Crystal; Symmetry; Method; Result
In8Al2P6SbAs3; Pm; DFT (LDA); formation energy per atom -0.22 eV per atom
BiSbSeTe2; P2/m; PET-OMAD-S+D3(BJ) (machine-learned potential); volume 28.9 A^3/atom
ZnAl2Se2Te2; C2; rSCAN; "calculated largest E_g near the Fermi energy 1.881 eV; calculated highest occupied to lowest unoccupied eigenvalue gap 1.881 eV"
D023 HfAl3; -; DFT-PBE; density of states N(E) averaged over approximately E_F ± 0.2 eV 0.274 states/eV per atom